Simulation summary

## In₃Se₄ (space group C2/m)
r2SCAN+rVV10 results
unscreened plasma frequency along a: 1.99 eV
plasma frequency along the b axis: 4.27 eV
plasma frequency ω_p along c: 4.08 eV
ω_p (maximum over directions): 4.27 eV

## Co₂AlRh₃S₈ (space group P4₃32)
r2SCAN+rVV10 results
maximum on-site magnetic moment: 2.18 Bohr magnetons
volume magnetization μ_0M: 0.00 T
E(lowest non-FM order) − E(FM): -63 meV per magnetic atom

## InGa3N4 (space group P-43m)
r2SCAN results
net magnetization: 0.00 μB per atom

## Hf4Co4SnSb3 (space group P-43m), double counting: fixed, bands: r2scan, kelvin: 600, wavelength: 5000
r2SCAN+DMFT at 600 K with no U on the anions and a fixed double counting results
band gap in the paramagnetic state (DMFT optics): 0.0 eV
R(5000 nm) from DMFT: 84 %
α(5000 nm) from DMFT: 19.8 per μm
DMFT optical conductivity integrated up to 0.5 eV, normalized to the band-structure value: 85 %
flat-surface solar absorptivity calculated by DMFT: 58 %
DMFT-calculated visible light transmission (VLT) through a 10 nm metal layer: 21 %